First-principles data

We ran r²SCAN on Si on Mo's site in a stack of monoclinic HfO2(010) between Mo(110) electrodes (in the electrode's outer plane at interface 1, at a site bonded to 10 Mo + 1 O, 9.4×10¹³ per cm²) (remark: one site in one model; only its sign was checked against measurements) and found that its shift of the electron barrier (positive if the effective work function rises) is 0.02 eV.
When interstitial O in a stack of amorphous Al2O3 between Ru(0001) electrodes (3.6 Å from the electrode's outer plane at interface 1, in the amorphous Al2O3, 10.5×10¹³ per cm²) is calculated with LAK (remark: one site in one model; the defect moves or rebonds away from this site; includes a wider rearrangement of the stack; only its sign was checked against measurements), the shift of the electron barrier (positive if the effective work function rises) is -0.31 eV.
We ran r²SCAN on La substituting for Ti in a stack of amorphous HfO2 sandwiched between TiN(001) electrodes, with 5.2 nm⁻² of excess O (1.2 Å from the electrode's outer plane at interface 1, at a site bonded to 5 N + 1 O, 8.6×10¹³ per cm²) (remark: one site in one model; includes a wider rearrangement of the stack; only its sign was checked against measurements) and found that its shift of the electron barrier (positive if the effective work function rises) is 0.13 eV.